Simulation summary

Within r2SCAN molecular dynamics, one impact of a neutral 50 eV Ar atom on clean m-HfO2(-111) (normally incident, aimed 0.83 Å from O at depth 1.0 Å and 1.46 Å from Hf at depth 1.5 Å, substrate temperature 0 K, depths relative to the highest substrate atom, negative above it) (remark: one trajectory, not a mean) is found to have a gain in potential energy (at 380.4 fs) of 18.47 eV and a gain in potential energy (at 420.8 fs) of 17.02 eV.

Within r2SCAN molecular dynamics, one impact of a neutral 6.8 eV Xe atom on bare Pt(111) (incident at 30° from the normal, on a line that passes 1.11 Å from Pt at the top and 1.77 Å from Pt at the top, slab at 0 K, depths below the host's highest atom, negative above it) (remark: one trajectory, not a mean) is found to have a gain in potential energy (at 159.7 fs) of 3.07 eV, a gain in potential energy (at 201.7 fs) of 2.75 eV, a gain in potential energy (at 237.7 fs) of 3.06 eV, a gain in potential energy (at 309.7 fs) of 2.43 eV, a gain in potential energy (at 345.7 fs) of 1.72 eV and a gain in potential energy (at 387.7 fs) of 1.08 eV.

One impact of a neutral 15 eV He atom on bare W(100) slab (normal incidence, impact parameters 1.87 and 1.94 Å to two top-layer W atoms, slab at 0 K, depth measured from the topmost host atom, positive inward) was studied in r2SCAN molecular dynamics (remark: one trajectory, not a mean), where its gain in potential energy (at 15.4 fs) equals 14.26 eV, its gain in potential energy (at 18.5 fs) equals 5.42 eV, its gain in potential energy (at 24.3 fs) equals 1.18 eV, its gain in potential energy (at 26.9 fs) equals 0.56 eV, its gain in potential energy (at 29.4 fs) equals 0.37 eV and its gain in potential energy (at 34.4 fs) equals 0.39 eV.

One impact of a neutral 25 eV Ar atom on dimerized Si(100) (2×1) with a single F chemisorbed on every dimer atom (incident along the normal, aimed at a point 0.1 Å from the middle of the widest gap between the top atoms, on a line that passes 1.89 Å from Si 1.2 Å below the top and 0.15 Å from Si 2.5 Å below the top, slab at 0 K, depths below the host's highest atom, negative above it) was studied in r2SCAN molecular dynamics (remark: one trajectory, not a mean), where its gain in potential energy (at 1.2 fs) equals -0.03 eV, its gain in potential energy (at 7.1 fs) equals 0.01 eV, its gain in potential energy (at 13 fs) equals 0.10 eV, its gain in potential energy (at 18.9 fs) equals 0.22 eV, its gain in potential energy (at 24.9 fs) equals 0.74 eV and its gain in potential energy (at 31 fs) equals 2.91 eV.

Within r2SCAN molecular dynamics, one impact of a neutral 14 eV Ar atom on graphite(0001) surface (incidence angle 45° from the surface normal, impact parameters 1.42 and 0.43 Å to two top-layer C atoms, slab at 0 K, depth measured from the topmost host atom, positive inward) (remark: one trajectory, not a mean) is found to have a gain in potential energy (at 47.4 fs) of 4.82 eV, a gain in potential energy (at 59.7 fs) of 4.75 eV, a gain in potential energy (at 71.8 fs) of 4.40 eV, a gain in potential energy (at 83.9 fs) of 4.10 eV, a gain in potential energy (at 107.9 fs) of 4.68 eV and a gain in potential energy (at 119.9 fs) of 4.44 eV.

Within r2SCAN molecular dynamics, one impact of a neutral 25 eV Ar atom on Si0.5Ge0.5(100)-p(2×2) (clean, buckled dimers) (projectile launched perpendicular to the surface, aimed to miss top-layer germanium by 0.80 Å and germanium 1.5 Å deep by 1.81 Å, 0 K substrate, depths taken from the highest host atom, negative above it) (remark: one trajectory, not a mean) is found to have a gain in potential energy (at 35.9 fs) of 4.11 eV, a gain in potential energy (at 45.7 fs) of 2.54 eV, a gain in potential energy (at 74.6 fs) of 6.85 eV, a gain in potential energy (at 116 fs) of 11.93 eV, a gain in potential energy (at 143.8 fs) of 14.60 eV and a gain in potential energy (at 184.7 fs) of 14.75 eV.

One impact of a neutral 25 eV H atom on bare Cu(111) slab (normal incidence, impact parameters 0.71 and 1.90 Å to two top-layer Cu atoms, slab at 0 K, depth measured from the topmost host atom, positive inward) was studied in r2SCAN molecular dynamics (remark: the total energy wasn't well conserved; one trajectory, not a mean; leaves out the loss to the electrons, which may be larger), where its gain in potential energy (at 5.7 fs) equals -0.90 eV, its gain in potential energy (at 6.6 fs) equals -0.48 eV, its gain in potential energy (at 12 fs) equals -0.85 eV, its gain in potential energy (at 16.8 fs) equals 5.61 eV, its gain in potential energy (at 21.7 fs) equals 4.63 eV and its gain in potential energy (at 23.5 fs) equals 10.07 eV.